Within LDA, a bilayer of H-WSTe (Te-W-S from the bottom) on H-WSTe (S-W-Te from the bottom) sliding from AbA BcB to AbA CaC stacking (sites lettered from the bottom, anions in capitals) (remark: not checked against measurements) is found to have a 2D elastic tensor component C11 of one layer of 129.4 N/m and a 2D elastic tensor component C12 of one layer of 21.4 N/m.